According to the Bethe-Salpeter equation (on r²SCAN's bands, from G0W0's gap), KF in Fm-3m (gap: G0W0) has a calculated photon energy of the first bright exciton (counted from G0W0's gap) of 9.04 eV. At the the Bethe-Salpeter equation (on r²SCAN's bands, from G0W0's gap) level, rock salt barium monoxide (gap: G0W0) shows a calculated photon energy of the first bright exciton (counted from G0W0's gap) of 3.69 eV. At the the Bethe-Salpeter equation (on r²SCAN's bands, from G0W0's gap) level, AlTlCs2F6 in Fm-3m (gap: G0W0) shows a calculated photon energy of the first bright exciton (counted from G0W0's gap) of 7.41 eV. According to the Bethe-Salpeter equation (on r²SCAN's bands, from G0W0's gap), cristobalite-type boron phosphate (gap: G0W0) has a calculated photon energy of the first bright exciton (counted from G0W0's gap) of 10.82 eV. At the the Bethe-Salpeter equation (on r²SCAN's bands, from G0W0's gap) level, Li4H2B4O9 in C2 (gap: G0W0) shows a calculated photon energy of the first bright exciton (counted from G0W0's gap) of 9.37 eV.